With r²SCAN+rVV10, we obtain for orthorhombic KGeNO (100) (Pca21, #29) (14.4 Å thick layer) a surface energy of 1.1 J/m2.
Calculations on a substitutional Sb impurity at the Ti site (Sb_Ti) in rhombohedral magnesium hexafluorotitanate (MgTiF6) (R-3, #148) (1 of 4 replaced) with optPBE-vdW (remark: doubtful: it includes the strain energy of another functional's geometry) yield a substitution energy of 6.6 eV.
With PET-OMat-S (machine-learned potential), we obtain for tetragonal Hf5MoRu4 (110) (P4/mmm, #123) (4.5 Å thick layer) a surface energy of 2.0 J/m2.
Calculations on a substitutional Ga impurity at the Pb site (Ga_Pb) in rhombohedral FrPbF3 (R3c, #161) (1 of 6 replaced) with HSE06 yield a computed widest gap near the Fermi level of 2.742 eV, a computed gap between filled and empty levels of 0.976 eV, a net spin moment of the cell of 1 μB and a largest spin moment on one atom of 0.464 μB.
Calculations on a substitutional Mg impurity at the Si site (Mg_Si) (site 2 of 2) in coesite (silica) (1 of 8 replaced) with HSE06 yield a lattice constant a of 7.417 Å, a lattice constant b of 12.33 Å, a lattice constant c of 7.435 Å, a mean distance from the doped site to its 4 nearest neighbours of 1.916 Å and a change in volume per atom of 5.559 %.
Calculations on the (100) surface of BaZnO2 (Pna21) (6.3 Å film) with r2SCAN yield a computed band gap of 2.4 eV.
With MS2, we obtain for a neutral Al antisite on the Sb site (Al_Sb) (site 2 of 2) in rhombohedral ordered AlAs0.6Sb0.4 (R3m, #160) (40-atom cell, chemical potentials of the pure elements) (remark: doubtful: it includes the strain energy of another functional's geometry) a formation energy of 2.1 eV.
With HSE06, we obtain for a substitutional Ag impurity at the Cu site (Ag_Cu) in monoclinic Cu2In2S3Te (C2, #5) (1 of 8 replaced) (remark: doubtful: it includes the strain energy of another functional's geometry) a substitution energy of 0.3 eV.
With PBEsol, we obtain for tetragonal Ti4CrGe3 (I4/mcm, #140) an elastic constant C33 of 313.1 GPa, an elastic constant C44 of 67.01 GPa, a Poisson's ratio (Hill average) of 0.284, a longitudinal speed of sound in a polycrystal of 6.414 km/s, a transverse speed of sound in a polycrystal of 3.523 km/s and an elastic Debye temperature of 477.3 K.
Calculations on the (100) surface of Ti2NiAl (I4/mmm) (8.2 Å film) with PBEsol yield a work function of 4.2 eV.
Calculations on a substitutional Ge impurity at the Sb site (Ge_Sb) in rhombohedral CaZnSbH (R-3m, #166) (1 of 8 replaced) with LDA yield a computed widest gap near the Fermi level of 0.303 eV and a computed gap between filled and empty levels of 0.000 eV.
Calculations on trigonal V3CrAl2C2 (P3m1, #156) with SevenNet-l3i5 (machine-learned potential) yield an elastic constant C44 of 64.04 GPa, a Poisson's ratio (Hill average) of 0.329, a longitudinal speed of sound in a polycrystal of 7.138 km/s, a transverse speed of sound in a polycrystal of 3.605 km/s and an elastic Debye temperature of 527.7 K.
With MS-B86bl, we obtain for a substitutional Cd impurity at the Bi site (Cd_Bi) (next to 3 Bi) in sulphotsumoite (Bi3Te2S) (1 of 18 replaced) (remark: doubtful: the moment doesn't fit the electron count, so bands are partly filled on this k-mesh) a net spin moment of the cell of 0.548 μB and a largest spin moment on one atom of 0.043 μB.
Calculations on P substituting for S (next to 1 Mg and 3 Y) in Mg2Y3CrS8 (R-3m) (1 in 16) with r2SCAN yield a net spin moment of the cell of 7 μB and a largest spin moment on one atom of 2.971 μB.
Calculations on a substitutional In impurity at the Zn site (In_Zn) (3-fold site) in monoclinic CdZnSiO4 (Cm, #8) (1 of 4 replaced) with r²SCAN+D3(BJ)-ATM yield a substitution energy of 1.6 eV.
Calculations on a neutral In vacancy (site 1 of 3) in In3NAsSb (Cm) (36-atom cell, from the pure elements) with r2SCAN yield a formation energy of 1.5 eV.